SnAl₅Sr₅ (P6̄m2) was studied in Ziman's formula (on r²SCAN's electron-phonon coupling, with PBEsol's spin-orbit correction), where its temperature coefficient of the phonon-limited resistivity at room temperature (r2SCAN, with any spin-orbit correction) equals 0.365 % per K. Y4SbSe3 (R-3m) (spin-orbit: if heavy) was studied in Ziman's formula (on r²SCAN's electron-phonon coupling, with PBEsol's spin-orbit correction), where its temperature coefficient of the phonon-limited resistivity at room temperature (r2SCAN, with any spin-orbit correction) equals 0.346 % per K. TlSc₃B (Pm3̄m) was studied in Ziman's formula (on r²SCAN's electron-phonon coupling, with PBEsol's spin-orbit correction), where its temperature coefficient of the phonon-limited resistivity at room temperature (r2SCAN, with any spin-orbit correction) equals 0.395 % per K. Within Ziman's formula (on r²SCAN's electron-phonon coupling, with PBEsol's spin-orbit correction), TiTaTc2 (Fm-3m) is found to have a temperature coefficient of the phonon-limited resistivity at room temperature (r2SCAN, with any spin-orbit correction) of 0.384 % per K.